First-principles data

Formula, Space group, Case, Method, Remark, Result
Si2ON2, Cmc21, interstitial Ta, DD-RSH-CAM, a lower state may be missing; this method missed its lab check on levels, no-phonon line energy for hole trapping by the defect in charge state +1 4.67 eV; relaxation energy for hole capture in charge state +1 0.86 eV; average phonon energy ⟨ħω⟩ for hole trapping at a defect of charge +1 90 meV; lower bound on the Huang–Rhys factor S for hole capture in charge state +1 9.5; classical barrier for nonradiative hole capture in charge state +1 4.21 eV; luminescence peak if a centre of charge +1 captures a hole radiatively 3.81 eV
β-Si3N4, P63/m, Zn on Si's site, r2SCAN with HSE06 band edges, -, "ZPL of the conduction-band-to-defect transition (initial charge state -1) 4.04 eV; Franck–Condon relaxation energy on electron trapping by the -1 charge state 0.74 eV; mean energy of the phonons coupled to electron capture by a center of charge -1 95 meV; Huang–Rhys factor S (lower bound, electron capture, q = -1) 7.8; classical NMP barrier (e⁻ capture, initial charge state -1) 3.68 eV; emission linewidth at 300 K for electron capture by the -1 charge state 0.64 eV"
wurtzite CdSe, P63mc, P on Se's site, hybrid DFT (HSE06), a lower state may be missing; a charge may not be stable; not checked against measurements, "ZPL of the conduction-band-to-defect transition (initial charge state 0) 1.12 eV; Franck–Condon relaxation energy on electron trapping by the 0 charge state 0.31 eV; mean energy of the phonons coupled to electron capture by a center of charge 0 22 meV; Huang–Rhys factor S (lower bound, electron capture, q = 0) 14.4; classical NMP barrier (e⁻ capture, initial charge state 0) 0.52 eV; luminescence band maximum for radiative capture of an electron by the defect with charge 0 0.81 eV"
Ge (germanium), -, substitutional Rh impurity, r2SCAN with HSE06 band edges, an unsure finite-size correction; this method missed its lab check on levels, no-phonon line energy for hole trapping by the defect in charge state -1 0.43 eV
CuAu-ordered AlAs2Ga, P-4m2, "Ga-site C, ordered alloy", DD-RSH-CAM, this method missed its lab check on levels, no-phonon line energy for hole trapping by the defect in charge state 0 1.27 eV; relaxation energy for hole capture in charge state 0 0.20 eV; average phonon energy ⟨ħω⟩ for hole trapping at a defect of charge 0 31 meV; lower bound on the Huang–Rhys factor S for hole capture in charge state 0 6.5; classical barrier for nonradiative hole capture in charge state 0 1.44 eV; luminescence peak if a centre of charge 0 captures a hole radiatively 1.07 eV
GeSi3, P-4m2, "Co in an interstitial position, ordered alloy", r2SCAN with HSE06 band edges, a lower state may be missing; this method missed its lab check on levels, no-phonon line energy for hole trapping by the defect in charge state 0 0.77 eV; relaxation energy for hole capture in charge state 0 0.07 eV; free-to-bound emission linewidth at 300 K (hole capture in charge state 0) 0.15 eV
HfZrO4, P-1, "B on Hf's site, an ordered alloy", DD-RSH-CAM, this method missed its lab check on levels, "ZPL of the conduction-band-to-defect transition (initial charge state 0) 4.75 eV; Franck–Condon relaxation energy on electron trapping by the 0 charge state 1.53 eV; mean energy of the phonons coupled to electron capture by a center of charge 0 60 meV; Huang–Rhys factor S (lower bound, electron capture, q = 0) 25.4; classical NMP barrier (e⁻ capture, initial charge state 0) 1.70 eV; luminescence band maximum for radiative capture of an electron by the defect with charge 0 3.23 eV"
zincblende cadmium sulfide, -, Cd-site Fe, hybrid DFT (HSE06), this method missed its lab check on levels, "ZPL of the conduction-band-to-defect transition (initial charge state +1) 1.37 eV; Franck–Condon relaxation energy on electron trapping by the +1 charge state 0.39 eV; mean energy of the phonons coupled to electron capture by a center of charge +1 32 meV; Huang–Rhys factor S (lower bound, electron capture, q = +1) 12.1; classical NMP barrier (e⁻ capture, initial charge state +1) 0.60 eV; luminescence band maximum for radiative capture of an electron by the defect with charge +1 0.97 eV"
ZnInGaO4 (indium gallium zinc oxide), R3m, Ga-site Ba, DD-RSH-CAM, a lower state may be missing; this method missed its lab check on levels, "ZPL of the conduction-band-to-defect transition (initial charge state 0) 1.93 eV; Franck–Condon relaxation energy on electron trapping by the 0 charge state 1.13 eV; mean energy of the phonons coupled to electron capture by a center of charge 0 44 meV; Huang–Rhys factor S (lower bound, electron capture, q = 0) 25.4; classical NMP barrier (e⁻ capture, initial charge state 0) 0.14 eV; luminescence band maximum for radiative capture of an electron by the defect with charge 0 0.81 eV"
GaAs (gallium arsenide), -, Ga-site Ta, r2SCAN with HSE06 band edges, -, "ZPL of the conduction-band-to-defect transition (initial charge state +1) 0.82 eV; Franck–Condon relaxation energy on electron trapping by the +1 charge state 0.12 eV; mean energy of the phonons coupled to electron capture by a center of charge +1 25 meV; Huang–Rhys factor S (lower bound, electron capture, q = +1) 4.6; classical NMP barrier (e⁻ capture, initial charge state +1) 1.04 eV; emission linewidth at 300 K for electron capture by the +1 charge state 0.19 eV"
fluorite ceria, -, H in an interstitial position, hybrid DFT (HSE06), not checked against measurements, no-phonon line energy for hole trapping by the defect in charge state 0 2.92 eV; relaxation energy for hole capture in charge state 0 0.82 eV; average phonon energy ⟨ħω⟩ for hole trapping at a defect of charge 0 63 meV; lower bound on the Huang–Rhys factor S for hole capture in charge state 0 12.9; classical barrier for nonradiative hole capture in charge state 0 1.36 eV; luminescence peak if a centre of charge 0 captures a hole radiatively 2.11 eV
2H-tungsten disulfide, P63/mmc, W-site Si, DD-RSH-CAM, -, no-phonon line energy for hole trapping by the defect in charge state -2 0.86 eV; relaxation energy for hole capture in charge state -2 0.05 eV; luminescence peak if a centre of charge -2 captures a hole radiatively 0.81 eV; free-to-bound emission linewidth at 300 K (hole capture in charge state -2) 0.11 eV